We ran r2SCAN+rVV10 on Rb3PaNp2Te6 (C2/m) and found that its spontaneous magnetization is 0.25 T and its spin polarisation P(EF) is 100 %.